At the SOGGA11 level, O₄SiW [I-4m2] (remark: doubtful: the cell and its end members may not have kept one structure) shows an energy of mixing from WO2 and SiO2 in the I41/amd structure of 290.6 meV/atom.